DFT-PBEsol predicts that a two-dimensional structure of Bi₃SbTe₆ (both in-plane lattice constants changed by +1.6%) has a strain energy per atom of 3.577 meV/atom and an avg. in-plane σ2D (tension > 0) of 1.082 N/m.
r2SCAN+rVV10 predicts that SnMoSSe₃ [No. 156] has a DOS within ~0.2 eV of EF of 0.297 states/eV per atom.